Calculated properties

Calculations on the elementary step HCOOH* + F* → HCOO* + HF* on Ir(100) with non-spin-polarized r²SCAN+rVV10//rev-vdW-DF2 in VASP (remark: the same calculation in rev-vdW-DF2 missed its lab check; these minima needn't be the lowest) yield a forward barrier from the local minimum just before the transition state of 0.058 eV and a reverse barrier from the local minimum just after the transition state of 0.020 eV.
Calculations on the Ga-vacancy pair (Ga_{Hf}–V_{O}) in HfO₄Zr (space group Pc) (O site, 2 Hf + 1 Zr neighbours at a mean 2.11 Å, net moment 0 μB at charge +1 and 1 μB at charge 0, metastable form at charge +1) with HSE (remark: one charge is never the lowest (negative U); such energies were too low in their lab check) yield a vertical emission energy if radiative (electron capture at charge +1) of 0.35 eV and a vertical photoionization energy (electron release from charge 0) of 2.97 eV.
With r²SCAN ΔSCF on r²SCAN+rVV10 geometries, we obtain for a surface O atom (bonded to H and 2 Zn; accepting an H bond from O; 0.2 Å above the adsorbate-free surface's top heavy atom) beside intact adsorbed SiF4 on ZnO(0001) (wurtzite, hydroxylated, 5.6 bridging OH/nm²) (coverage 0.92 × 10¹⁴ cm⁻²) (remark: its lab check passed, but had no case like this; the slab has an unscreened polarization field; the slab's own field lowers the top's lines by roughly 0.2 eV against the substrate's; a bond of the surface opens) a core-level O 1s binding energy (from the vacuum level of the adsorbate-free surface, calibrated to one measured line) of 534.67 eV, a core-level O 1s binding-energy shift (relative to the substrate's own line) of 1.39 eV and an initial-state part of the O 1s shift (relative to the substrate's own line) of 0.30 eV.
Calculations on the gas-phase protolysis AlH(CH3)F + HF → AlHF2 + CH4 with transition-state theory with Eckart tunneling on PBE0-D3(BJ)//ωB97X-D3(BJ) (remark: the same calculation in ωB97M-V missed its lab check on rates; overstated, as the saddle lies below the reactants) yield a log10 of the rate constant in cm³ molecule⁻¹ s⁻¹ (100 °C, high-pressure limit) of -9.8, a log10 of the rate constant in cm³ molecule⁻¹ s⁻¹ (200 °C, high-pressure limit) of -10.4, a log10 of the rate constant in cm³ molecule⁻¹ s⁻¹ (300 °C, high-pressure limit) of -10.8 and a log10 of the rate constant in cm³ molecule⁻¹ s⁻¹ (400 °C, high-pressure limit) of -11.0.
Calculations on a 3-layer stack of α-In2Se3-type In2S3 (fourfold side down) in AbBcA BaAcB AbBcA stacking (anion positions in capital letters, lowest atomic plane first) with r²SCAN+rVV10 (remark: not checked against measurements; rough, as the gap is nearly or fully closed) yield a share of the conduction band minimum on layer 2 from the bottom of 0.00 % and a share of the conduction band minimum on layer 3 from the bottom of 100 %.
Calculations on loss of one Br atom from adsorbed SiBr₃CH₃ to the surface, forming SiBr₂CH₃* and Br*, on Si-terminated Mo₅Si₃(110) with harmonic transition-state theory on rev-vdW-DF2 (remark: this method missed its lab check on barriers; an adsorbed state has a lower form, perhaps behind a barrier; DFT didn't follow the whole path) yield a log10 of the forward rate constant in s⁻¹ (200 °C) of 8.8, a log10 of the forward rate constant in s⁻¹ (300 °C) of 9.4 and a log10 of the forward rate constant in s⁻¹ (400 °C) of 9.9.
Calculations on the product complex (PC) for WOF₃I + HI → WOF₂I₂ + HF (protolysis, gas phase) (in the singlet electronic state) with ωB97X-D3(BJ) yield a W-F distance (bond that the reaction breaks) of 2.53 Å, a W-F Mayer bond order (bond that the reaction breaks) of 0.19, a H-I distance (bond that the reaction breaks) of 2.60 Å, a H-I Mayer bond order (bond that the reaction breaks) of 0.07, a W-I distance (bond that the reaction forms) of 2.69 Å and a W-I Mayer bond order (bond that the reaction forms) of 0.89.
Calculations on the gas-phase reaction Rh(Me-amd)(C2H4)2 + NH3 → Rh(NH2)(C2H4)2 + HMe-amd (Me-amd: N,N'-dimethylacetamidinato) with transition-state theory on ωB97M(2)//PBE0-D3(BJ) (remark: not checked against measurements; the saddle lies below the separated products; the barrier from the reactants' complex may be much higher) yield a log10 of the rate per molecule in s⁻¹ under 100 Pa of the co-reactant (400 °C) of -2.2.
Calculations on a substitutional Au impurity at the Ga site in β-Ga₂O₃ (6-coordinate Ga site, mean Ga–O bond length 2.00 Å, spin-only moments 0 μB (charge 0) and 1 μB (charge -1)) with HISS yield a mass-weighted displacement ΔQ between the charge states (0/-1) of 2.58 amu^½ Å and a largest displacement of an atom between the charge states (0/-1) of 0.22 Å.
With HSE06 on r²SCAN+rVV10 geometries, we obtain for the Ta_Hf–N_O pair at the (100) 180° domain wall in Pca2₁ HfO₂ (tetragonal-reversed, polar-in-register wall, charge 0, positions (0, 0, 0) and (0.25, -0.25, 0.25) of the non-polar parent unit cell, 3-fold coordinated O, one defect every 51 Å² of wall, wall advancing by O crossing the cation plane) (remark: not checked against measurements) a barrier for the same area of wall without the defect of 0.097 eV.
Calculations on a metal with a share of the trapped electrons at an O vacancy holding one H (charge -1; with two electrons trapped on metals) in amorphous In-Zn oxide (In:Zn = 5:1) with r²SCAN ΔSCF (remark: not checked against measurements; a learned potential made the glass; most sites may ionize in a larger cell; some sites aren't minima in HSE06; most sites are probably less stable than at charge +1) yield a scatter (1σ) of the core-level In 3d binding-energy shift (over 21 sites where that is In) of 0.22 eV.
Calculations on the As-S pair (As_{Si}–S_{C}) in 4H-CSi (4H polytype, charge +1, on the Si site with 4 C at 1.89 to 1.90 Å and the C site with 4 Si at 1.88 to 1.90 Å, atom: S with 3 Si at 2.14 Å and 1 As at 2.67 Å, part of the defect) with r²SCAN ΔSCF (remark: such values missed their lab check, which had only other elements) yield a core-level S 2p binding-energy shift (relative to S on C's site at charge +2) of -1.24 eV, an initial-state part of the S 2p shift (relative to S on C's site at charge +2) of -1.27 eV and a final-state (screening) part of the S 2p shift (relative to S on C's site at charge +2) of 0.03 eV.
Calculations on interstitial H in amorphous In-Ga-Zn oxide (In:Ga:Zn = 2:1:1) (171-atom sample no. 6) with r²SCAN + transition-state theory (remark: a learned potential made the glass; the activation energy is too high, to judge by measurements) yield a log10 of the defect's diffusivity in cm²/s (charge +1, at 100 °C) of -17.3 and a log10 of the defect's diffusivity in cm²/s (charge +1, at 200 °C) of -14.3.
Calculations on the reaction Pt(MeCp)(CH3)3(g) + 9 (CH3)2NNH2(g) → Pt(s) + 9 CH3NCH2(g) + 9 HCN(g) + 17 H2(g) with RPBE//rev-vdW-DF2 (remark: this method missed its lab check, putting depositions too far uphill) yield an electronic reaction energy of 12.72 eV, a reaction free energy with each gas at 1 bar (200 °C) of -8.86 eV, a reaction free energy with each gas at 1 bar (300 °C) of -12.38 eV and a reaction free energy with each gas at 1 bar (400 °C) of -15.95 eV.
With GGA-PBEsol, we obtain for the Zn impurity on the (100) surface of cubic Cu (space group Fm3̄m) (Zn atom adsorbed at the step, Zn–Zn spacing 7.6 Å along it, steps running along [011] between 11.4 Å terraces on non-reconstructed vicinal (9 1̄ 1)) (remark: converged only to about 0.04 eV) a change in the work function from the clean surface's of -0.10 eV.
Calculations on the reaction HCOOH* → HCOO* + H* on Mo(110) precovered with 1.1 PhMe per nm² (1.75 nm² cell) with harmonic transition-state theory on RPBE//rev-vdW-DF2 yield a log10 of the forward rate constant in s⁻¹ (200 °C) of 8.4, a log10 of the forward rate constant in s⁻¹ (300 °C) of 9.2, a log10 of the forward rate constant in s⁻¹ (400 °C) of 9.8 and a log10 of the backward rate constant in s⁻¹ (300 °C, per site at unit coverages) of -1.8.